With PBEsol+SOC, we obtain for the (0001) surface of Co (P6/mmm) (4.0 Å film) a calculated band gap E_g of 0.00 eV. Experiment gives bulk Co (phase not stated) a band gap of 0 eV (a metal, no gap).
With MACE-MPA-0 (machine-learned potential), we obtain for W substituting for Mo in Zr2MoRh (P4/mmm) (1 in 8) a ΔE_sub of 0.34 eV.
With PBEsol+D3(BJ), we obtain for ZnMg4STe2Se2 (P1, No. 1) an effective mass of electrons of 0.17 m0.
With AM05, we obtain for Ba substituting for K in K2AgCuTe2 (P-6m2) (1 in 8) (remark: doubtful: it includes the strain energy of another functional's geometry) a ΔE_sub of -0.33 eV.
With LDA, we obtain for C on the P site (CP) (site 4 of 7) in Al3In4P7 (R3m, No. 160) (on 1 of 21 sublattice sites) a calculated width of the largest electronic gap close to E_F of 0.850 eV and a calculated E_LUMO − E_HOMO of 0.000 eV.
Calculations on a neutral vacancy on the Te sublattice (VTe) (site 2 of 3) in ordered MoSe1.25Te0.75 (Pm, No. 6) (24-atom simulation cell, with respect to the elemental phases) with r2SCAN+rVV10 yield a defect formation energy of 2.60 eV.
Calculations on HgCu2SiS3Se (Cm, No. 8) with PET-OMat-S (machine-learned potential) yield a V/N of 20.5 Å^3/atom.
With rVV10, we obtain for a sheet of Hf2VS3Se3 (Cm) (2 layers) a near-Fermi-level density of states (DOS, window half-width ≈ 0.2 eV) of 0.502 states/eV per atom, a spin polarization P close to the Fermi level of 88.55 % and a highest spin moment of any atom of 1.131 μB.
With r2SCAN, we obtain for Cl on the Se site (ClSe) (site 2 of 2) in Pb7S4Se3 (C2/m, No. 12) (on 1 of 9 sublattice sites) a lattice parameter along the a axis of 7.461 angstrom, a unit cell dimension b of 4.277 angstrom, a cell length c of 24.67 angstrom, an avg. dopant–NN distance (6 neighbors) of 3.185 angstrom and a change in average atomic volume of 0.462 %.
With HSE06, we obtain for a neutral Pd-on-Mg antisite in MgZrPd (P31m) (27-atom cell) a near-Fermi-level density of states (DOS, window half-width ≈ 0.4 eV) of 0.641 states/eV per atom.
Calculations on a neutral vacancy on the Te sublattice (VTe) (site 1 of 3) in TaHf2Se3Te3 (P3m1, No. 156) (36-atom simulation cell, with respect to the elemental phases) with LDA (remark: doubtful: it includes the strain energy of another functional's geometry) yield a defect formation energy of 3.17 eV.
Calculations on Si substituting for Ga in Sc2Cu3Ga (R-3m) (1 in 4) with WC yield a near-Fermi-level density of states (DOS, window half-width ≈ 0.4 eV) of 0.830 states/eV per atom.
Calculations on Pd on the Ir site (PdIr) (site 3 of 4) in Ir9ZrHf2 (P4/mmm, No. 123) (doped with 5.56% palladium) with PBEsol yield a near-Fermi-level density of states (DOS, window half-width ≈ 0.4 eV) of 0.711 states/eV per atom.
Calculations on Cs2K2Zn4SbP3 (Cm) with PET-MAD-S 1.6 (machine-learned potential) yield a transverse elastic wave velocity in the polycrystal of 2.520 km/s and a Debye temperature from elastic constants of 273.6 K.
With vdW-DF3-opt1, we obtain for Y2La4C3Se3 (C2/m, No. 12) (remark: doubtful: the cell and its end members may not have kept one structure) a mixing energy relative to Y2CSe and La2CSe in the R-3m structure of 27.58 meV atom⁻¹.
With LDA, we obtain for a (110) film of MgNbCo2 (about 11 Å thick) a near-Fermi-level density of states (DOS, window half-width ≈ 0.2 eV) of 0.779 states/eV per atom and a highest spin moment of any atom of 0.000 μB.
With sX-LDA, we obtain for the (100) face of Al2InP2Sb (I-4m2, No. 119) (slab thickness = 8.2 Å) a calculated minimum vertical band gap of 1.447 eV.
Calculations on the (010) face of InMgBr3 (Pnma, No. 62) (slab thickness = 7.8 Å) with HSE06 yield a surface formation energy of 0.11 J m⁻².
With r2SCAN+rVV10, we obtain for ordered MoSe0.75Te1.25 (Cm, No. 8) a mean separation ⟨d⟩ between selenium and its 3 closest neighbors of 2.551 angstrom.
With PBEsol, we obtain for As on the Sn site (AsSn) in SnIn2S (I-42d, No. 122) (on 1 of 8 sublattice sites) a ΔE_sub of -0.14 eV.
With r2SCAN, we obtain for WSrBa2O6 (C2/m, No. 12) a ΔH_f of -3.00 eV/atom.
With mBJ, we obtain for Au on the Mg site (AuMg) in MgBaF4 (Cmcm, No. 63) (on 1 of 4 sublattice sites) a total magnetization of the cell of 1 μB and a highest spin moment of any atom of 0.675 μB.
With r2SCAN, we obtain for Al4Ga4P7As (R3m, No. 160) a lattice parameter along the a axis of 3.883 angstrom and a cell length c of 76.10 angstrom.
With r2SCAN, we obtain for the (010) face of GeSiC (Cm, No. 8) (slab thickness = 6.6 Å) a work function φ of 4.65 eV.